{"compound": "the reaction Mo(PF3)3* → Mo(PF3)2* + PF3* on Si-terminated Mo3Si(110)", "method": "r2SCAN+rVV10//rev-vdW-DF2", "remark": "this method puts whole depositions too far uphill", "reaction energy for separately adsorbed reactants and products [eV]": 0.24}
{"compound": "c-[C(CH2CH3)(O)CCCHCH]* → CH3CH2C(C)(O)CHCHC* on Rh(211)", "method": "r2SCAN+rVV10//rev-vdW-DF2", "remark": "not checked against measurements; the slab's lower magnetic state isn't used", "reaction energy for separately adsorbed reactants and products [eV]": -0.67}
{"compound": "O2* dissociation into 2 O* on the Si-terminated IrSi(011) surface (lattice parameters b < a < c)", "method": "r2SCAN+rVV10//rev-vdW-DF2", "remark": "not checked against measurements", "reaction energy for separately adsorbed reactants and products [eV]": -2.51}
{"compound": "porous low-k organosilicate glass (SiCOH) with two methyl groups per three Si atoms (simulated as Si27C18O45H54)", "system": "reaction Si-O + H2O → Si-OH + H-O of one molecule with one Si-O bond, cleavage of one 1.63 Å bond chosen for a low-lying product, between an attacked Si bonded to 3 O and 1 C and a leaving O bridging 2 Si at an angle of 160°", "method": "r2SCAN on r2SCAN+rVV10 geometries", "remark": "the same calculation in r2SCAN+rVV10 missed its lab check on reaction energies; the glass is a bond-switching model", "Δ_rE relative to the infinitely separated molecule and glass, negative if exoergic [eV]": -0.33}
{"compound": "reaction NH3* + O* → NH2* + OH* on the N/Ti-terminated TiN(100) surface", "method": "RPBE//rev-vdW-DF2", "remark": "not checked against measurements", "reaction energy for separately adsorbed reactants and products [eV]": 0.26}
{"compound": "amorphous InGaZnO4 with 6.9×10¹⁴ OH/cm²", "system": "reaction O-H* + O-Si(SiCl3)Cl2* → (O)2Si(SiCl3)Cl* + HCl (later ligand exchange; following O-H* + Si2Cl6 → O-Si(SiCl3)Cl2* + HCl; the grafted Si is bonded to one O of the surface; SiCl3 = trichlorosilyl), 1.16 nm² surface cell", "method": "rev-vdW-DF2//r2SCAN+rVV10", "remark": "not checked against measurements; may be largely strain; one patch of a glass that a learned potential made", "reaction energy with products at infinite separation [eV]": 0.25, "reaction energy ΔE before by-product desorption, products adsorbed [eV]": -0.20, "product desorption energy [eV]": 0.45}
{"compound": "p(2×2) asymmetric-dimer structure of clean Si0.5Ge0.5(100)", "system": "reaction PH3 → PH2* + H*, 1.22 nm² supercell", "method": "rev-vdW-DF2//r2SCAN+rVV10", "remark": "not checked against measurements; one random arrangement of the alloy", "energy change of reaction from isolated reactants to adsorbed products [eV]": -1.35}
{"compound": "SiH2OH(a) → SiHOH(a) + H(a) on the Mo(111) facet", "method": "optB88-vdW//rev-vdW-DF2", "remark": "not checked against measurements", "reaction energy for separately adsorbed reactants and products [eV]": -0.17}